DFT results

With HSE06+D3, we obtain for Cd₂BaAs₂ (space group I4/mmm) an enthalpy of formation of -0.73 eV per atom.
Calculations on Zr3Nb3O (space group Fd-3m) with r2SCAN yield an enthalpy of formation of -0.83 eV per atom.
With r²SCAN+rVV10, we obtain for InNb₅ZrSb (space group Pmm2) an enthalpy of formation of -0.21 eV per atom.
With r²SCAN+rVV10, we obtain for Tc₃Mo₃NaTe₃Se₅ (space group R3) an enthalpy of formation of -0.60 eV per atom.
With r²SCAN+D4, we obtain for PtSbTe₃ (space group R3̄m) an enthalpy of formation of -0.20 eV per atom.
Calculations on TlLiTe₂ (space group I4̄2d) with r2SCAN yield an enthalpy of formation of -0.55 eV per atom.
With r²SCANh, we obtain for ordered ZnI₀.₅Br₂.₅ (space group C2) an enthalpy of formation of -0.83 eV per atom.
Calculations on Mg₆Si₄C₄O₇ (space group P3̄m1) with PBEsol yield an enthalpy of formation of -1.85 eV per atom.